DFT results

1. Ni₆CuAgAl₈ (space group Cmmm): PBEsol average bond length from Cu to its 14 closest atoms 2.719 Å